First-principles data

At the PBEsol level, Cr4InGeC2 (P-6m2) shows a DOS near E_F (about ±0.4 eV) of 0.971 states/eV per atom.

According to HSE06, Al4NAs3 (C2) has a DOS near E_F (about ±0.4 eV) of 0.081 states/eV per atom.

At the GAM level, Mn_Ni (next to 1 Pd and 6 Te) in CoPdNi2Te6 (cobalt palladium nickel telluride) (R3) (1 in 6) shows a DOS near E_F (about ±0.4 eV) of 0.709 states/eV per atom, a spin polarization near the Fermi level of -4.03 %, a cell spin magnetic moment of 4.395 μ_B and a maximum atom-resolved spin moment of 4.013 μ_B.

According to WC, Al_Ga (10-fold site) in Mg6Ga5N (magnesium gallium nitride) (R-3c) (1 in 10) has a DOS near E_F (about ±0.4 eV) of 0.277 states/eV per atom.

At the PBEsol level, the V-Co compound V4Co5 (I4/mmm) shows a DOS near E_F (about ±0.4 eV) of 1.127 states/eV per atom.

At the PBEsol level, Ga_Zn (next to 1 Ni and 2 Zn) in La-Ni-Zn compound La2NiZn3 (Pmm2) (1 in 12) shows a DOS near E_F (about ±0.4 eV) of 0.814 states/eV per atom.

At the r2SCAN+D3(BJ)-ATM level, Hf2Pt9Sb (P4/mmm) shows a DOS near E_F (about ±0.4 eV) of 0.365 states/eV per atom.

According to LDA, Sn_Sb in CoZnSb (cobalt zinc antimonide) (F-43m) (1 in 8) has a DOS near E_F (about ±0.4 eV) of 0.766 states/eV per atom.

At the r2SCAN+rVV10 level, V_Ti⁰ (15-fold site) in Ti10FeSb5 (titanium iron antimonide) (C2) (32-atom cell) (remark: doubtful) shows a DOS near E_F (about ±0.4 eV) of 0.888 states/eV per atom, a spin polarization near the Fermi level of 4.26 %, a cell spin magnetic moment of 1.999 μ_B and a maximum atom-resolved spin moment of 2.542 μ_B.

According to WC, L12 TiPt3 (Pm-3m) has a DOS near E_F (about ±0.4 eV) of 0.779 states/eV per atom.

According to PBEsol, AgAu2InSb2 (silver gold indium antimonide) (P-4m2) has a DOS near E_F (about ±0.4 eV) of 0.367 states/eV per atom.

According to r2SCAN, Ti_Pd⁰ in Ti-Pd compound TiPd4 (I4/m) (30-atom cell) has a DOS near E_F (about ±0.4 eV) of 0.768 states/eV per atom.

According to PBEsol, CoRh2Se2S2 (Imma) has a DOS near E_F (about ±0.4 eV) of 0.585 states/eV per atom, a G_Hill of 43.56 GPa, an aggregate Young's modulus Y (VRH) of 118.7 GPa, a maximum zone-centre vibrational frequency of the computational cell of 381.8 1/cm, a polycrystalline Poisson's ratio ν (Hill average) of 0.362 and a polycrystalline longitudinal sound velocity of 5.384 km/s.

At the r2SCAN level, Mn2IrCo2PtGa2 (P-4m2) shows a DOS near E_F (about ±0.4 eV) of 0.447 states/eV per atom, a spin polarization near the Fermi level of 17.38 % and a maximum atom-resolved spin moment of 3.540 μ_B.

According to optPBE-vdW, the Ba-Au-Zn-Sn compound Ba2Au3Zn4Sn (C222) has a DOS near E_F (about ±0.4 eV) of 0.500 states/eV per atom.

At the r2SCAN level, Mg substituting for Pt in PtCu3 (Pm-3m) (1 in 8) shows a DOS near E_F (about ±0.4 eV) of 0.329 states/eV per atom.

At the r2SCAN level, ordered Hf0.5Zr0.5N (P-6m2) shows a DOS near E_F (about ±0.4 eV) of 0.242 states/eV per atom.

At the r2SCAN level, V_Hf⁰ (15-fold site) in Hf-Co compound Hf3Co (Cmcm) (24-atom cell) shows a DOS near E_F (about ±0.4 eV) of 1.033 states/eV per atom.

According to optPBE-vdW, the Ti-Co compound Ti3Co (C2/m) has a DOS near E_F (about ±0.4 eV) of 1.307 states/eV per atom.

At the MS-PBEl level, the Mg-Co compound Mg4Co (C2/c) shows a DOS near E_F (about ±0.4 eV) of 0.447 states/eV per atom, a spin polarization near the Fermi level of -22.52 % and a maximum atom-resolved spin moment of 1.306 μ_B.

At the r2SCAN+SOC level, a neutral Cu vacancy (site 2 of 5) in LaCu10In (Pmmm) (24-atom cell) shows a DOS near E_F (about ±0.4 eV) of 0.394 states/eV per atom.

According to OFR2, Ta_Fe in alpha-Fe (1 in 32) has a DOS near E_F (about ±0.4 eV) of 0.976 states/eV per atom, a spin polarization near the Fermi level of 5.01 %, a cell spin magnetic moment of 69.98 μ_B and a maximum atom-resolved spin moment of 2.475 μ_B.

At the r2SCAN+D3(BJ) level, V_Al⁰ in Heusler ScAu2Al (32-atom cell) shows a DOS near E_F (about ±0.4 eV) of 0.419 states/eV per atom.

At the HSE06 level, C_B⁰ (next to 2 B and 1 C) in LuB2C (Pbam) (32-atom cell) shows a DOS near E_F (about ±0.4 eV) of 0.157 states/eV per atom.

At the PBEsol level, La3ScO (lanthanum scandium oxide) (R-3m) shows a DOS near E_F (about ±0.4 eV) of 0.991 states/eV per atom.

At the AM05 level, La3GeSe2 (C2/m) shows a DOS near E_F (about ±0.4 eV) of 0.379 states/eV per atom.

At the PBEsol level, Sb_Si (next to 3 Co, 5 Hf and 1 Si) in Hf3CoSi3 (hafnium cobalt silicide) (C2/m) (8.33% Sb) (remark: doubtful: the average over energy may be far from the value at the Fermi level itself, and can even change the other way) shows a DOS near E_F (about ±0.4 eV) of 0.530 states/eV per atom.

According to N12, Ni5SnGe (nickel tin germanide) (P4/mmm) (remark: doubtful: the average over energy may be far from the value at the Fermi level itself, and can even change the other way) has a DOS near E_F (about ±0.4 eV) of 0.415 states/eV per atom.

At the vdW-DF2 level, Cr_Fe in Heusler Co2FeSi (1 in 8) shows a DOS near E_F (about ±0.4 eV) of 1.105 states/eV per atom, a spin polarization near the Fermi level of -60.64 %, a cell spin magnetic moment of 42.72 μ_B and a maximum atom-resolved spin moment of 2.773 μ_B.

At the BEEF-vdW level, ordered Hf0.5Zr0.5Sb0.5As0.5 (P6_3mc) shows a DOS near E_F (about ±0.4 eV) of 0.319 states/eV per atom.

According to PBEsol+SOC, Fe_Cu (site 1 of 5) in Co-Ni-Cu compound Co3Ni2Cu5 (P3m1) (20% Fe) has a DOS near E_F (about ±0.4 eV) of 0.885 states/eV per atom, a cell spin magnetic moment of 8.331 μ_B, a maximum atom-resolved spin moment of 2.365 μ_B and a maximum magnitude of the site-projected orbital moment of 0.096 μ_B.

According to r2SCAN, V_Pd⁰ in SrPd3CuB (strontium palladium copper boride) (P6/mmm) (36-atom cell) has a DOS near E_F (about ±0.4 eV) of 0.302 states/eV per atom.